DFT results

compound & space group & theory & formation energy per atom [eV atom⁻¹] \\
\hline
Ca2LaNi8Pt & R-3m & r²SCAN & -0.32 \\
HfPd8In2 & C2/m & r²SCAN & -0.59 \\
Sr2PtH6 & Cmce & r²SCAN & -0.67 \\
ScRhPtSn & F-43m & r²SCAN & -0.90 \\
TiPtCuZn & F-43m & r²SCAN & -0.55 \\
Gd6RuCl10 & P-1 & r2SCAN+rVV10 & -2.19 \\
Ba2YMnO6 & Fm-3m & r2SCAN+U & -2.84 \\
NaLi2ZnF6 & C2/c & r²SCAN & -2.62 \\
TiV2W & P4/mmm & r²SCAN & 0.00 \\
Na3MnSn3Se8 & R-3m & r2SCAN+rVV10 & -0.78 \\
Rb3Dy3HfS8 & R-3m & r2SCAN+rVV10 & -2.11 \\
Heusler Ru2NbGa & Fm-3m & r²SCAN & -0.59 \\